Simulation summary

Compound	Case	Theory	Remark	Result
4H-CSi	complex formed by the N interstitial and Ti on the Si site (N(i)–Ti(Si)), 4H polytype, charge 0, spin 1/2, on the quasi-cubic site of Si, about Cs symmetry, nucleus: C with 4 Si at 1.85 to 1.90 Å, 3.93 Å from the atom with the most spin, mean of 2 alike	r²SCAN on HSE06 geometries	in a test radical the isotropic part was over 25% off the all-electron value	isotropic ¹³C hyperfine coupling a 14.2 MHz; axial ¹³C hyperfine coupling b (A∥ = a + 2b) 2.87 MHz
diamond (C)	substitutional Li impurity (Li(C)), charge +1, spin 1, about C3v symmetry, nucleus: C with 4 C at 1.47 to 1.55 Å, 1.47 Å from the atom with the most spin, mean of 6 alike	PBEsol on HSE06 geometries	may be spin-contaminated	isotropic ¹³C hyperfine coupling a -5.42 MHz; axial ¹³C hyperfine coupling b (A∥ = a + 2b) 1.29 MHz; net spin on the atom (in its Voronoi cell) 0.015 electrons